Q: What does transition-state theory with Eckart tunneling on CCSD(T)//ωB97X-D3(BJ) give for the gas-phase ligand-exchange reaction MoHCl3 + SiH4 → MoH2Cl2 + SiH3Cl (remark: not checked against measurements; its basis overbinds saddles with such heavy atoms, so the barrier is probably too low)?
A: The log10 of the rate constant in cm³ molecule⁻¹ s⁻¹ (100 °C, high-pressure limit) is -25.9, the log10 of the rate constant in cm³ molecule⁻¹ s⁻¹ (200 °C, high-pressure limit) is -23.2, the log10 of the rate constant in cm³ molecule⁻¹ s⁻¹ (300 °C, high-pressure limit) is -21.4 and the log10 of the rate constant in cm³ molecule⁻¹ s⁻¹ (400 °C, high-pressure limit) is -20.1.

Task: estimate the LC-ωPBE-D3(BJ)/SMD//B3LYP-D4 result for Si–N bond cleavage by aqueous H2PO4⁻ in the silicon nitride cluster model Si(NHSiH3)(NH2)2-NH2 (microsolvated by 3 extra waters, 1 mol/L etchant, associative route) (remark: this method missed its lab check).
Answer: Gibbs energy of the reactant complex relative to the separated reactants (25 °C) 6.1 kJ/mol, Gibbs energy of the first transition state relative to the separated reactants (Si-O forms, 25 °C) 23.1 kJ/mol, Gibbs energy of the intermediate relative to the separated reactants (adduct, 25 °C) -28.9 kJ/mol, Gibbs energy of the second transition state relative to the separated reactants (Si-N breaks, 25 °C) -16.0 kJ/mol and Gibbs energy of the product complex relative to the separated reactants (25 °C) -62.2 kJ/mol